Relaxed structures from a DFT study of W on B's site in Al7BN8 (Cm)

They can include metastable forms and reference structures, such as a clean host or a free molecule. Learned potentials proposed many of the starting structures, and made any amorphous part.

A periodic cell (Al105B14N120W, charge -2, atomic moments summing to 2.3 μB), relaxed in r2SCAN:
240
Lattice="9.7746 -9.1373 5.2844 -9.7746 -9.1373 -5.2844 4.8652 -9.1373 -10.5552" pbc="T T T"
N -1.627 -20.281 -13.364
N -1.679 -16.343 -13.288
Al 0.019 -22.852 -13.118
Al -4.844 -16.725 -13.138
Al 0.028 -13.684 -13.12
W -2.042 -18.351 -12.499
N 0.868 -21.363 -12.264
N 0.508 -18.276 -12.305
N -4.254 -15.199 -12.266
N 0.852 -15.186 -12.267
Al -2.414 -15.086 -12.236
N 2.988 -21.321 -10.664
N 2.981 -15.216 -10.666
N -1.921 -12.155 -10.661
Al -4.916 -15.215 -10.554
Al -0.024 -12.172 -10.55
N 3.115 -24.354 -10.536
Al 0.1 -21.315 -10.532
Al 4.875 -21.318 -10.543
Al -0.086 -18.276 -10.488
N 3.086 -18.268 -10.548
N -1.781 -15.193 -10.501
Al 0.097 -15.222 -10.53
Al 4.87 -15.218 -10.544
N 3.11 -12.187 -10.536
Al 4.863 -9.132 -10.547
N -1.878 -18.246 -10.109
N 5.455 -10.644 -9.652
N 5.462 -25.899 -9.643
Al 2.477 -22.869 -9.643
N 5.487 -22.815 -9.627
N 0.615 -19.789 -9.631
Al 2.475 -19.767 -9.646
N 5.471 -19.807 -9.631
N 0.613 -16.751 -9.634
Al 2.473 -16.77 -9.647
N -4.326 -16.691 -9.603
N 5.469 -16.727 -9.63
N -4.289 -13.711 -9.633
Al -2.408 -13.7 -9.62
N 0.593 -13.669 -9.631
Al 2.473 -13.67 -9.64
N 5.486 -13.723 -9.63
N 0.603 -10.678 -9.637
Al 2.486 -10.693 -9.641
Al -2.444 -16.648 -9.531
Al 4.933 -22.838 -7.853
Al 0.037 -19.816 -7.861
Al 4.93 -19.774 -7.851
Al 4.929 -16.762 -7.851
Al 0.038 -16.721 -7.861
Al -4.827 -13.685 -7.854
Al 0.054 -13.705 -7.851
Al 4.934 -13.697 -7.855
Al -4.826 -10.658 -7.861
Al 4.94 -10.665 -7.856
Al 0.079 -10.637 -7.855
N 3.019 -22.95 -7.806
N 7.89 -22.59 -7.766
N 7.904 -19.887 -7.795
Al 9.819 -19.798 -7.846
N 3.017 -19.66 -7.801
N 3.015 -16.876 -7.801
N 7.904 -16.655 -7.792
Al 9.816 -16.74 -7.844
N 7.883 -13.956 -7.756
N -1.858 -13.801 -7.782
N 3.019 -13.586 -7.804
N -6.742 -10.774 -7.841
N 3.006 -10.813 -7.797
N -1.841 -10.524 -7.799
N 3.002 -7.447 -7.797
N -1.879 -16.54 -7.704
N 0.641 -21.319 -6.986
Al 2.48 -21.312 -6.986
N 5.678 -21.295 -7.011
B 7.33 -21.286 -7.013
N 10.412 -21.307 -6.985
N 0.786 -18.268 -7.024
B 2.429 -18.267 -7.008
N 5.521 -18.268 -6.985
Al 7.362 -18.27 -6.967
N 10.575 -18.269 -7.005
N -4.09 -15.21 -6.99
B -2.44 -15.224 -6.954
N 0.64 -15.217 -6.984
Al 2.48 -15.223 -6.984
N 5.674 -15.242 -7.01
B 7.327 -15.248 -7.01
N 10.412 -15.231 -6.985
B -7.321 -12.187 -7.002
N -4.234 -12.171 -7.001
Al -2.393 -12.164 -6.972
N 0.807 -12.175 -7.013
B 2.437 -12.164 -7.007
N 5.521 -12.196 -6.986
N -4.044 -9.129 -7.034
B -2.417 -9.129 -7.009
N 0.683 -9.129 -6.995
Al 2.541 -9.132 -6.971
N 5.465 -9.123 -6.999
Al 7.362 -12.301 -6.948
N -6.817 -12.177 -5.486
N 2.957 -18.266 -5.409
N 12.733 -18.269 -5.39
N -1.926 -15.202 -5.353
N 7.851 -15.245 -5.371
N 2.962 -12.175 -5.393
N -1.859 -9.127 -5.42
N 2.96 -6.083 -5.397
N 3.122 -21.31 -5.264
Al 5 -21.305 -5.254
Al 0.101 -18.267 -5.263
Al 4.86 -18.267 -5.271
Al -0.025 -15.215 -5.269
N 3.122 -15.222 -5.261
Al 5 -15.228 -5.253
Al 9.748 -15.227 -5.266
Al -4.921 -12.15 -5.286
N -1.735 -12.185 -5.254
Al 0.135 -12.181 -5.254
Al 4.862 -12.179 -5.273
N -6.59 -9.13 -5.342
Al -4.733 -9.132 -5.272
Al 0.028 -9.128 -5.281
Al 0.13 -6.079 -5.256
N 8.011 -18.268 -5.244
Al 9.889 -18.268 -5.246
N 8.001 -12.209 -5.213
N 3.103 -9.127 -5.216
Al 5.004 -9.127 -5.227
N 0.592 -19.813 -4.364
Al 2.475 -19.823 -4.379
N 5.49 -19.759 -4.355
Al 7.371 -19.753 -4.351
Al -2.404 -16.774 -4.358
N 5.488 -16.775 -4.354
N 0.592 -16.721 -4.362
Al 2.475 -16.71 -4.377
N 10.377 -16.721 -4.352
Al 12.258 -16.708 -4.357
N 0.614 -13.726 -4.353
Al 2.492 -13.73 -4.368
N -4.18 -10.676 -4.426
Al -2.337 -10.672 -4.393
Al -7.287 -10.587 -4.382
Al -7.283 -7.687 -4.36
N -4.2 -7.584 -4.413
Al -2.35 -7.587 -4.387
N 0.611 -4.534 -4.357
Al 2.489 -4.529 -4.372
Al 7.37 -16.784 -4.35
N -4.306 -13.653 -4.344
N 5.484 -13.684 -4.349
Al 7.366 -13.697 -4.334
N 10.372 -13.732 -4.348
Al -2.415 -13.647 -4.347
N 5.452 -10.7 -4.324
Al 7.337 -10.729 -4.277
N 0.604 -10.632 -4.343
Al 2.49 -10.621 -4.347
N 0.603 -7.624 -4.343
Al 2.488 -7.633 -4.347
Al -4.701 -10.766 -2.661
Al 0.067 -16.755 -2.577
Al 9.852 -16.76 -2.571
Al 4.949 -16.738 -2.575
N 3.033 -16.615 -2.553
Al 0.076 -13.688 -2.578
Al 4.949 -13.712 -2.57
Al 9.828 -13.691 -2.571
Al 0.058 -10.658 -2.566
Al 4.936 -10.647 -2.553
Al 0.055 -7.601 -2.568
Al -4.736 -7.519 -2.649
Al 0.071 -4.574 -2.582
N -1.852 -16.874 -2.517
N 7.933 -16.875 -2.513
N 3.035 -13.805 -2.531
N -1.834 -13.579 -2.516
N 7.915 -13.598 -2.496
N -1.859 -10.765 -2.518
N 3.022 -10.52 -2.495
N 3.018 -7.73 -2.494
Al 4.929 -7.609 -2.549
N -1.865 -7.495 -2.516
N -1.84 -4.685 -2.517
N 3.032 -4.452 -2.538
N 7.896 -10.854 -2.432
N 0.656 -18.268 -1.72
Al 2.501 -18.265 -1.739
Al -2.387 -15.224 -1.703
N 0.811 -15.219 -1.744
B 2.454 -15.214 -1.712
N 5.54 -15.226 -1.714
Al 7.381 -15.234 -1.689
N 10.579 -15.22 -1.73
B 12.209 -15.232 -1.722
B -2.418 -12.217 -1.69
N 0.653 -12.172 -1.71
Al 2.494 -12.176 -1.693
N 5.686 -12.186 -1.708
B 7.334 -12.173 -1.68
Al -2.457 -9.132 -1.71
N 0.81 -9.129 -1.725
B 2.442 -9.129 -1.704
N 5.532 -9.128 -1.704
Al 7.376 -9.132 -1.711
B -2.426 -6.054 -1.694
N 0.65 -6.087 -1.711
Al 2.491 -6.077 -1.692
Al -2.387 -3.039 -1.702
N 0.805 -3.044 -1.749
N 2.962 -15.227 -0.181
N 7.849 -12.193 -0.073
N 2.973 -9.128 -0.109
Al 0.134 -15.222 0.02
Al 4.857 -15.244 0
N 8.033 -15.215 0.032
N 3.121 -12.179 0.037
Al 4.997 -12.187 0.041
Al 9.749 -12.181 0.013
Al 0.103 -9.13 0.019
Al 4.874 -9.13 0.012
N 7.999 -9.13 0.031
N 3.118 -6.081 0.038
Al 4.994 -6.072 0.043
Al 0.128 -3.045 0.014
Al 2.504 -13.694 0.923
N 5.473 -13.742 0.939
Al 7.363 -13.748 0.934
Al 2.489 -10.681 0.921
N 5.489 -10.63 0.931
Al 7.371 -10.623 0.926
Al 2.487 -7.577 0.925
N 5.488 -7.63 0.932
Al 2.504 -4.563 0.928
Al 9.841 -10.642 2.706
N 7.922 -10.527 2.767
B 7.341 -9.131 3.573

A periodic cell (Al105B14N120W, atomic moments summing to 2.4 μB), relaxed in r2SCAN:
240
Lattice="9.7746 -9.1373 5.2844 -9.7746 -9.1373 -5.2844 4.8652 -9.1373 -10.5552" pbc="T T T"
N -1.71 -20.08 -13.271
N -1.71 -16.469 -13.276
Al -4.877 -16.712 -13.156
Al 0.049 -22.884 -13.131
Al 0.049 -13.667 -13.131
W -2.224 -18.272 -12.43
N 0.838 -21.368 -12.27
N 0.48 -18.274 -12.28
N -4.242 -15.222 -12.275
N 0.838 -15.183 -12.271
Al -2.405 -15.086 -12.255
N 2.975 -21.333 -10.671
N 2.976 -15.219 -10.67
N -1.92 -12.176 -10.674
Al -4.91 -15.23 -10.556
Al -0.024 -12.177 -10.551
N 3.116 -24.366 -10.532
Al 0.11 -21.329 -10.524
Al 4.868 -21.327 -10.55
Al 0.003 -18.276 -10.45
N 3.079 -18.276 -10.541
N -1.774 -15.231 -10.524
Al 0.11 -15.223 -10.525
Al 4.868 -15.225 -10.549
N 3.117 -12.185 -10.531
Al 4.862 -9.139 -10.55
N -1.856 -18.278 -10.298
N 5.475 -25.907 -9.64
Al 2.476 -22.881 -9.639
N 5.487 -22.823 -9.632
N 0.622 -19.802 -9.613
Al 2.492 -19.783 -9.634
N 5.466 -19.82 -9.633
N 0.622 -16.75 -9.614
Al 2.491 -16.769 -9.634
N -4.3 -16.719 -9.617
N 5.466 -16.732 -9.633
N -4.283 -13.733 -9.641
Al -2.402 -13.725 -9.631
N 0.595 -13.674 -9.631
Al 2.477 -13.671 -9.639
N 5.487 -13.729 -9.632
N 0.596 -10.683 -9.635
Al 2.471 -10.695 -9.648
N 5.476 -10.645 -9.639
Al -2.419 -16.679 -9.536
Al 4.935 -22.846 -7.858
Al -4.823 -13.699 -7.862
Al 0.059 -13.715 -7.851
Al 4.936 -13.706 -7.858
Al -4.82 -10.671 -7.867
Al 4.898 -10.701 -7.871
Al 0.066 -10.649 -7.856
N 3.023 -22.968 -7.798
N 7.907 -22.624 -7.79
N 7.904 -19.903 -7.797
Al 0.061 -19.823 -7.837
Al 4.939 -19.784 -7.85
Al 9.821 -19.801 -7.849
N 3.025 -19.674 -7.793
N 3.025 -16.879 -7.793
Al 4.939 -16.768 -7.85
Al 9.821 -16.752 -7.849
Al 0.061 -16.73 -7.837
N 7.904 -16.649 -7.797
N 7.907 -13.927 -7.79
N -1.854 -13.826 -7.793
N 3.023 -13.584 -7.799
N -6.736 -10.789 -7.823
N 3 -10.806 -7.801
N -1.849 -10.536 -7.804
N 2.999 -7.472 -7.801
N -1.86 -16.586 -7.726
N 0.65 -21.332 -6.98
Al 2.489 -21.324 -6.976
N 5.689 -21.314 -7.014
B 7.332 -21.296 -7.013
N 10.419 -21.305 -6.981
N 0.803 -18.276 -7.01
B 2.441 -18.276 -6.994
N 5.527 -18.276 -6.987
Al 7.366 -18.276 -6.97
N 10.58 -18.276 -7.005
B 7.333 -15.256 -7.013
N -4.078 -15.227 -7.004
B -2.435 -15.233 -6.966
N 0.65 -15.221 -6.98
Al 2.489 -15.228 -6.977
N 5.689 -15.238 -7.014
N 10.418 -15.247 -6.981
Al 7.37 -12.327 -6.969
B -7.316 -12.201 -7.011
N -4.231 -12.185 -7.009
Al -2.391 -12.182 -6.984
N 0.807 -12.185 -7.011
B 2.431 -12.18 -7
N 5.532 -12.192 -6.99
N -4.055 -9.138 -7.035
B -2.427 -9.138 -7.016
N 0.663 -9.139 -6.997
Al 2.503 -9.139 -6.977
N 5.48 -9.137 -6.99
N -6.797 -12.201 -5.465
N 2.967 -18.276 -5.403
N 12.737 -18.276 -5.387
N -1.918 -15.219 -5.371
N 7.854 -15.239 -5.39
N 2.964 -12.179 -5.398
N -1.882 -9.139 -5.421
N 2.965 -6.098 -5.398
N 3.131 -21.325 -5.256
Al 5.007 -21.32 -5.255
Al 4.868 -18.276 -5.273
Al 9.883 -18.276 -5.251
Al -0.017 -15.227 -5.266
N 3.131 -15.227 -5.257
Al 5.007 -15.232 -5.255
Al 9.751 -15.239 -5.267
Al -4.897 -12.181 -5.298
N -1.747 -12.193 -5.261
Al 0.123 -12.191 -5.256
Al 4.864 -12.185 -5.271
N -6.607 -9.139 -5.297
Al -4.733 -9.139 -5.278
Al 0.005 -9.139 -5.284
Al 0.123 -6.087 -5.255
Al 0.118 -18.277 -5.248
N 8.01 -18.276 -5.249
N 8 -12.185 -5.238
N 3.085 -9.139 -5.229
Al 4.951 -9.139 -5.2
N 0.607 -19.826 -4.356
Al 2.488 -19.833 -4.372
N 5.492 -19.772 -4.359
Al 7.371 -19.765 -4.36
Al -2.397 -16.782 -4.355
N 5.492 -16.78 -4.359
Al 7.372 -16.787 -4.36
N 0.606 -16.727 -4.357
Al 2.488 -16.718 -4.372
N 10.37 -16.733 -4.351
Al 12.245 -16.719 -4.364
N -4.291 -13.675 -4.354
Al -2.403 -13.665 -4.358
N 0.61 -13.733 -4.355
Al 2.488 -13.737 -4.37
N 5.491 -13.682 -4.357
N -4.221 -10.689 -4.405
Al -2.359 -10.687 -4.396
Al -7.278 -10.648 -4.43
Al 2.468 -10.635 -4.351
Al -7.28 -7.629 -4.434
N -4.22 -7.589 -4.406
Al -2.359 -7.591 -4.396
Al 2.468 -7.641 -4.351
N 0.611 -4.545 -4.354
Al 2.489 -4.54 -4.369
Al 7.372 -13.692 -4.346
N 10.369 -13.741 -4.346
N 5.474 -10.696 -4.333
Al 7.355 -10.737 -4.252
N 0.587 -10.641 -4.348
N 0.588 -7.638 -4.348
Al 0.074 -16.766 -2.577
Al 9.842 -16.766 -2.571
Al 4.954 -16.742 -2.583
Al 0.072 -13.695 -2.581
Al 4.951 -13.715 -2.578
Al 9.833 -13.7 -2.566
Al -4.711 -10.757 -2.637
Al 0.046 -10.667 -2.57
Al 4.935 -10.653 -2.555
Al 0.046 -7.61 -2.57
Al 4.936 -7.623 -2.555
Al -4.71 -7.518 -2.638
Al 0.072 -4.582 -2.581
N -1.844 -16.881 -2.515
N 7.926 -16.879 -2.519
N 3.038 -16.625 -2.539
N 3.034 -13.816 -2.535
N -1.843 -13.585 -2.516
N 7.92 -13.588 -2.508
N -1.885 -10.774 -2.521
N 3.022 -10.532 -2.511
N 3.023 -7.745 -2.511
N -1.884 -7.503 -2.52
N -1.843 -4.691 -2.515
N 3.034 -4.461 -2.533
N 7.915 -10.829 -2.441
N 0.664 -18.276 -1.711
Al 2.508 -18.276 -1.728
Al -2.382 -15.237 -1.702
N 0.817 -15.226 -1.744
B 2.458 -15.214 -1.728
N 5.544 -15.228 -1.725
Al 7.384 -15.233 -1.699
N 10.582 -15.23 -1.726
B 12.206 -15.235 -1.715
B -2.425 -12.223 -1.699
N 0.647 -12.18 -1.715
Al 2.49 -12.181 -1.703
N 5.697 -12.188 -1.72
B 7.339 -12.182 -1.681
Al -2.448 -9.138 -1.703
N 0.806 -9.139 -1.731
B 2.443 -9.139 -1.71
N 5.537 -9.139 -1.705
Al 7.379 -9.139 -1.677
B -2.425 -6.054 -1.699
N 0.647 -6.097 -1.715
Al 2.49 -6.096 -1.703
N 0.817 -3.052 -1.743
Al -2.381 -3.04 -1.701
N 2.977 -15.213 -0.183
N 7.857 -12.196 -0.086
N 2.972 -9.139 -0.117
Al 0.128 -15.225 0.014
Al 4.877 -15.234 -0.014
N 8.027 -15.222 0.024
N 3.126 -12.179 0.023
Al 5.004 -12.185 0.031
Al 9.758 -12.189 0.019
Al 0.106 -9.139 0.019
Al 4.874 -9.139 0.011
N 8.016 -9.139 0.046
N 3.127 -6.099 0.024
Al 5.005 -6.093 0.031
Al 0.129 -3.052 0.015
Al 2.501 -13.677 0.906
N 5.484 -13.74 0.93
Al 7.372 -13.749 0.927
Al 2.487 -10.689 0.915
N 5.495 -10.637 0.93
Al 7.377 -10.632 0.93
Al 2.486 -7.589 0.915
N 5.495 -7.642 0.929
Al 2.501 -4.601 0.906
Al 9.849 -10.65 2.707
N 7.931 -10.533 2.769
B 7.346 -9.139 3.569

A periodic cell (Al105B14N120W, charge +2, atomic moments summing to 0.9 μB), relaxed in r2SCAN with forces of up to 0.11 eV/Å left:
240
Lattice="9.7746 -9.1373 5.2844 -9.7746 -9.1373 -5.2844 4.8652 -9.1373 -10.5552" pbc="T T T"
N -1.756 -19.901 -13.231
Al -4.891 -16.684 -13.161
N -1.76 -16.648 -13.237
Al 0.058 -22.889 -13.136
Al 0.059 -13.66 -13.137
N 0.817 -21.361 -12.27
W -2.219 -18.269 -12.253
N 0.494 -18.274 -12.261
N -4.233 -15.226 -12.273
N 0.816 -15.188 -12.27
Al -2.405 -15.097 -12.257
N 2.965 -21.331 -10.667
N 2.965 -15.218 -10.667
N -1.92 -12.179 -10.681
Al -4.914 -15.226 -10.553
Al -0.022 -12.172 -10.552
N 3.116 -24.371 -10.525
Al 0.122 -21.339 -10.517
Al 4.863 -21.324 -10.547
N 3.073 -18.274 -10.528
N -1.766 -15.239 -10.537
Al 0.122 -15.211 -10.517
Al 4.863 -15.225 -10.546
N 3.117 -12.178 -10.524
N -1.858 -18.279 -10.378
Al 0.099 -18.275 -10.438
N 5.486 -25.911 -9.628
Al 2.475 -22.885 -9.633
N 5.486 -22.821 -9.628
N 0.619 -19.805 -9.601
Al 2.505 -19.787 -9.617
N 5.462 -19.82 -9.629
Al 2.505 -16.762 -9.617
N -4.285 -16.727 -9.622
N 0.619 -16.745 -9.601
N 5.463 -16.729 -9.629
N -4.277 -13.739 -9.642
Al -2.399 -13.717 -9.635
N 0.593 -13.668 -9.624
Al 2.476 -13.664 -9.633
N 5.486 -13.728 -9.628
N 0.59 -10.681 -9.63
Al 2.46 -10.689 -9.648
N 5.487 -10.637 -9.627
Al -2.422 -16.63 -9.511
Al 4.937 -22.84 -7.854
Al -4.823 -13.701 -7.863
Al 4.938 -13.709 -7.853
Al -4.818 -10.676 -7.868
Al 4.885 -10.726 -7.876
Al 0.054 -10.647 -7.854
N 3.026 -22.974 -7.791
N 7.918 -22.663 -7.804
N 7.904 -19.912 -7.796
Al 0.075 -19.82 -7.816
Al 4.943 -19.783 -7.844
Al 9.823 -19.8 -7.848
N 3.028 -19.675 -7.782
N 3.028 -16.875 -7.782
Al 4.943 -16.767 -7.844
Al 9.823 -16.75 -7.848
Al 0.076 -16.73 -7.816
N 7.904 -16.638 -7.796
N 7.918 -13.886 -7.804
N -1.855 -13.836 -7.794
Al 0.062 -13.713 -7.843
N 3.027 -13.576 -7.791
N -6.736 -10.793 -7.805
N 3.006 -10.787 -7.799
N -1.859 -10.535 -7.801
N 3.006 -7.487 -7.799
N -1.845 -16.61 -7.737
N 0.654 -21.334 -6.974
Al 2.493 -21.326 -6.967
N 5.696 -21.317 -7.009
B 7.326 -21.289 -6.998
N 10.419 -21.304 -6.979
N 0.813 -18.275 -7.001
B 2.447 -18.275 -6.98
N 5.529 -18.275 -6.985
Al 7.367 -18.275 -6.973
N 10.58 -18.275 -7.002
B 7.327 -15.26 -6.997
N -4.071 -15.229 -7.008
B -2.438 -15.219 -6.961
N 0.655 -15.216 -6.974
Al 2.493 -15.224 -6.967
N 5.696 -15.232 -7.009
N 10.419 -15.245 -6.98
Al 7.369 -12.313 -6.973
B -7.319 -12.204 -7.024
N -4.23 -12.19 -7.009
Al -2.391 -12.184 -6.986
N 0.808 -12.179 -7.007
B 2.429 -12.185 -6.99
N 5.541 -12.184 -6.989
N -4.071 -9.137 -7.03
B -2.44 -9.137 -7.011
N 0.643 -9.137 -6.99
Al 2.474 -9.137 -6.979
N 5.585 -9.135 -6.994
N 2.97 -18.275 -5.391
N 12.736 -18.275 -5.382
N -1.915 -15.223 -5.378
N 7.854 -15.234 -5.397
N -6.783 -12.219 -5.443
N 2.966 -12.173 -5.397
N -1.907 -9.137 -5.412
N 2.966 -6.101 -5.397
Al 5.007 -21.32 -5.25
Al 4.87 -18.275 -5.271
N 8.007 -18.275 -5.251
Al 14.628 -18.275 -5.27
Al -0.013 -15.225 -5.261
Al 5.007 -15.229 -5.25
Al 9.752 -15.239 -5.268
Al -4.881 -12.2 -5.3
N -1.755 -12.194 -5.26
Al 0.116 -12.189 -5.253
Al 4.86 -12.185 -5.269
N 8.008 -12.175 -5.252
N -6.635 -9.138 -5.26
Al -4.744 -9.138 -5.279
Al -0.015 -9.137 -5.278
Al 0.116 -6.086 -5.253
N 3.133 -21.327 -5.247
Al 0.123 -18.275 -5.238
Al 9.879 -18.274 -5.249
N 3.133 -15.222 -5.247
N 3.088 -9.137 -5.24
Al 4.929 -9.136 -5.178
Al -7.289 -10.688 -4.493
Al -7.291 -7.587 -4.498
Al 2.49 -19.834 -4.365
N 5.491 -19.773 -4.357
Al 7.369 -19.761 -4.36
N 5.491 -16.776 -4.357
Al 7.369 -16.789 -4.36
Al 2.49 -16.716 -4.365
Al 12.234 -16.723 -4.364
N -4.279 -13.682 -4.355
Al -2.395 -13.673 -4.357
Al 2.484 -13.734 -4.366
N 5.497 -13.672 -4.357
Al 7.376 -13.696 -4.351
N -4.247 -10.69 -4.397
Al -2.368 -10.692 -4.396
Al 2.455 -10.634 -4.352
N -4.248 -7.585 -4.397
Al -2.369 -7.583 -4.396
Al 2.455 -7.639 -4.352
Al 2.484 -4.54 -4.365
N 0.61 -19.826 -4.35
Al -2.397 -16.784 -4.35
N 0.61 -16.724 -4.35
N 10.364 -16.731 -4.346
N 0.607 -13.728 -4.35
N 10.367 -13.744 -4.339
N 5.487 -10.684 -4.338
N 0.579 -10.636 -4.346
N 0.579 -7.638 -4.346
N 0.606 -4.547 -4.349
Al 7.35 -10.784 -4.227
Al 0.073 -16.763 -2.574
Al 9.829 -16.765 -2.569
Al 4.956 -16.735 -2.584
Al 0.07 -13.693 -2.576
Al 4.951 -13.71 -2.579
Al 9.835 -13.7 -2.559
Al -4.683 -10.74 -2.626
Al 0.045 -10.668 -2.568
Al 0.045 -7.606 -2.568
Al -4.681 -7.535 -2.626
Al 0.069 -4.581 -2.575
N -1.843 -16.879 -2.511
N 7.916 -16.877 -2.516
N 3.038 -16.619 -2.521
N 3.033 -13.817 -2.53
N -1.847 -13.581 -2.511
N 7.919 -13.576 -2.51
N -1.897 -10.779 -2.515
N 7.929 -10.803 -2.452
Al 4.93 -10.65 -2.549
N 3.021 -10.53 -2.518
N 3.021 -7.744 -2.518
Al 4.931 -7.623 -2.549
N -1.898 -7.495 -2.516
N -1.847 -4.693 -2.511
N 3.033 -4.457 -2.529
N 0.666 -18.275 -1.705
Al 2.506 -18.275 -1.725
Al -2.382 -15.237 -1.698
N 0.823 -15.225 -1.734
B 2.455 -15.207 -1.74
N 5.544 -15.222 -1.725
Al 7.383 -15.228 -1.702
N 10.582 -15.233 -1.722
B 12.203 -15.227 -1.706
B -2.424 -12.216 -1.7
N 0.643 -12.177 -1.711
Al 2.486 -12.177 -1.703
N 5.703 -12.182 -1.724
B 7.336 -12.192 -1.676
Al -2.42 -9.137 -1.696
N 0.797 -9.137 -1.729
B 2.434 -9.137 -1.711
N 5.537 -9.137 -1.706
Al 7.379 -9.137 -1.661
B -2.423 -6.059 -1.7
N 0.643 -6.097 -1.711
Al 2.486 -6.097 -1.703
Al -2.382 -3.037 -1.697
N 0.823 -3.049 -1.734
N 2.992 -15.193 -0.16
N 7.86 -12.188 -0.094
N 2.97 -9.137 -0.121
Al 0.119 -15.219 0.016
Al 4.893 -15.212 -0.016
N 8.019 -15.218 0.025
N 3.131 -12.168 0.019
Al 5.008 -12.177 0.032
Al 9.761 -12.187 0.024
Al 0.11 -9.137 0.026
Al 4.872 -9.137 0.015
N 3.131 -6.107 0.019
Al 5.009 -6.097 0.032
Al 0.12 -3.055 0.017
N 8.021 -9.137 0.052
Al 2.5 -13.653 0.903
N 5.495 -13.73 0.929
Al 7.379 -13.738 0.928
Al 2.485 -10.684 0.915
N 5.496 -10.633 0.931
Al 7.378 -10.628 0.935
Al 2.485 -7.591 0.916
N 5.496 -7.642 0.93
Al 2.5 -4.621 0.904
Al 9.848 -10.649 2.71
N 7.932 -10.532 2.774
B 7.343 -9.137 3.569

A periodic cell (Al42B5N48W, charge -2, atomic moments summing to 2.3 μB), relaxed in r2SCAN with forces of up to 0.17 eV/Å left:
96
Lattice="9.7657 0 0.0055 4.8829 -9.1373 0.0027 -0.0177 0 -10.5579" pbc="T T T"
Al -0.009 -0.007 -10.554
Al 4.978 -0.007 -10.553
Al 4.978 -6.072 -10.544
N 12.872 -6.089 -10.528
N 7.99 -3.062 -10.53
Al 9.862 -3.079 -10.541
N 5.466 -7.619 -9.668
Al 7.35 -7.599 -9.719
N 10.389 -7.606 -9.678
Al 12.242 -7.593 -9.663
Al 2.468 -1.554 -9.722
Al 7.359 -1.559 -9.665
N 5.505 -1.545 -9.679
N 10.35 -1.533 -9.666
Al 2.465 -4.607 -9.625
N 10.345 -4.614 -9.62
N 5.462 -4.537 -9.622
Al 7.348 -4.543 -9.622
N 8.024 -7.388 -8.042
N 3.142 -1.765 -8.044
Al 4.857 -7.573 -7.901
Al 9.852 -7.581 -7.894
Al 4.971 -1.57 -7.895
Al 9.74 -1.579 -7.898
N 12.714 -7.478 -7.813
N 3 -4.757 -7.782
Al 4.91 -4.578 -7.843
Al 9.794 -4.573 -7.84
N 7.883 -4.396 -7.78
N 7.83 -1.674 -7.816
N 0.415 -0.007 -7.145
N 5.508 -6.094 -7.004
Al 7.358 -6.07 -6.976
N 10.58 -6.084 -6.999
B 12.195 -6.093 -7.012
Al 2.475 -3.083 -6.978
N 5.698 -3.067 -7.002
B 7.313 -3.061 -7.014
N 10.391 -3.057 -7.001
N 5.44 -0.006 -6.958
Al 7.386 -0.008 -6.961
W 2.552 -0.009 -6.718
N 12.76 -6.099 -5.399
N 7.876 -3.053 -5.404
Al 4.876 -6.098 -5.279
Al 9.759 -3.055 -5.275
Al 0.222 -0.008 -5.313
N 8.03 -6.07 -5.239
Al 9.903 -6.099 -5.246
N 3.148 -3.081 -5.242
Al 5.021 -3.052 -5.249
N 8.005 -0.008 -5.225
Al 5.054 -0.007 -5.117
N 3.288 -0.006 -4.715
Al 2.504 -4.566 -4.37
N 5.511 -4.604 -4.36
Al 7.387 -4.585 -4.368
N 10.395 -4.548 -4.357
N 5.443 -7.57 -4.319
Al 7.342 -7.564 -4.336
N 10.482 -7.578 -4.312
Al 12.334 -7.637 -4.338
Al 2.459 -1.587 -4.341
N 5.6 -1.573 -4.314
N 10.326 -1.582 -4.315
Al 7.452 -1.516 -4.34
Al 4.953 -7.627 -2.553
Al 9.82 -7.59 -2.584
Al 4.955 -4.571 -2.59
Al 9.837 -4.58 -2.587
Al 4.936 -1.562 -2.586
N 12.811 -7.758 -2.473
N 7.902 -7.413 -2.47
N 7.926 -4.662 -2.535
N 3.045 -4.49 -2.537
N 3.018 -1.74 -2.475
Al 9.836 -1.526 -2.55
N 7.929 -1.393 -2.474
Al 2.512 -0.008 -1.754
N 5.681 -0.006 -1.752
N 5.694 -6.079 -1.728
B 7.347 -6.085 -1.708
N 10.42 -6.086 -1.706
Al 12.258 -6.103 -1.696
B 2.466 -3.07 -1.713
N 5.537 -3.065 -1.708
N 10.577 -3.072 -1.725
Al 7.376 -3.049 -1.698
N 0.671 -0.007 -1.715
B 7.342 -0.009 -1.715
N 7.852 -6.05 -0.165
N 2.97 -3.102 -0.169
N 7.875 -0.008 -0.12
Al 9.746 -6.101 0.004
Al 4.863 -3.05 0.002
N 3.117 -0.007 -0.002
